Computed values

Calculations on Al1 Co1 Ga4 (I4/mcm, tetragonal) with r²SCAN yield a field gradient Vzz (Co) of -0.59 ×10²¹ V/m², a field gradient's asymmetry (Co) of 0.00, a quadrupole coupling size (Co) of 6.01 MHz, a highest NQR line (Co) of 1.29 MHz, a field gradient Vzz (Ga) of 5.29 ×10²¹ V/m² and a field gradient's asymmetry (Ga) of 0.74.

With r2SCAN+U, we obtain for Mg1 Mn4 O8 (Pm, monoclinic) an energy above hull of 74 meV/atom and a density of 4.52 g/cm³.

With r2SCAN+U, we obtain for Fe3 In1 O12 Sr4 (Im-3m, cubic) a volume of 11.9 Å³ per atom.

With r²SCAN, we obtain for ordered Sc2Mg0.5Zn0.5Ir (R-3m, rhombohedral) a states at the Fermi level of 0.60 per eV per atom.

Calculations on Hg1 S3 Sb1 Tl1 (P21/m, monoclinic) with r2SCAN+rVV10 yield a mean Bader charge (Tl) of 0.64 e, a mean Bader charge (Hg) of 0.52 e, a mean Bader charge (Sb) of 1.27 e and a mean Bader charge (S) of -0.81 e.

Calculations on In1 O6 Sr2 Zr1 (P21/c, monoclinic) with r²SCAN yield a net magnetic moment of 0.10 μB per atom.

Calculations on C16H40Br6Mg4O5 (I-4, tetragonal) with r2SCAN+rVV10 yield an energy above hull of 104 meV/atom, a cohesive energy of 4.02 eV/atom and a density of 1.89 g/cm³.

Calculations on Al1 Se2 Ta4 Te6 (Imm2, orthorhombic) with r2SCAN+rVV10 yield a band centre from the valence band top (filled shells, Te 5p) of -3.17 eV, an electrons per atom (filled shells, Se 4p) of 4.3 and a band centre from the valence band top (filled shells, Se 4p) of -3.70 eV.

Calculations on TaP3 (Imm2) with r²SCAN yield a formation energy of -0.51 eV per atom.

Calculations on Nb2PdGa3 (P63/mmc) with r²SCAN yield an absorption of a small sphere in water (400 to 700 nm) of 13 μm²/μm³ and an absorption of a small sphere in water (700 to 1350 nm) of 4.5 μm²/μm³.

Calculations on Sc2CoAs (Amm2) with r2SCAN + SOC yield an orbital moments (spins along b, Co) of 0.054 μB and an orbital moments (spins along c, Co) of 0.059 μB.

Calculations on Ca1 Cl8 Na3 Tl3 (R-3m, rhombohedral) with r2SCAN+rVV10 yield a volume of 27.9 Å³ per atom.

With r2SCAN+U+rVV10, we obtain for Ag2 Cl6 Cu1 Pd1 (P1, triclinic) a Neel temperature of 5.9 K, a mean field temperature of 8.3 K, a Curie Weiss temperature of 5.7 K, a magnon bandwidth of 6.4 meV, a fastest magnon speed of 1.6 km/s and a slowest magnon speed of 0.51 km/s.

With r²SCAN, we obtain for Co1 Nb1 Ru1 (C2/m, monoclinic) a largest spin moment within a sphere of 1.35 μB.

Calculations on Ge1 Mn1 Rh1 Ti1 (F-43m, cubic) with HSE yield a calculated least direct gap of 1.52 eV and a calculated band gap with spin-orbit coupling of 1.02 eV.

With r2SCAN+rVV10, we obtain for As1 Cu1 S1 (R-3m, rhombohedral) a unscreened plasma energy of free electrons of 3.92 eV, a least unscreened plasma energy over polarisations of 3.09 eV, a lowest plasmon of 19.29 eV, a sunlight absorbed by an opaque piece of 54 %, a daylight through a 10 nm film of 66 % and a width of hyperbolic range of 0.00 eV.